DFT results

crystal & space group & method & calculated band gap [eV] \\
\hline
monoclinic SrSbAs₂ & C2/m & HSE & 0.6 \\